DFT results

We ran DFT (LDA) on ZrTeFI (Pm) (remark: doubtful: it includes the strain energy of another functional's geometry) and found that its energy relative to the R3m order with 40% unlike pairs is 9.963 meV/atom.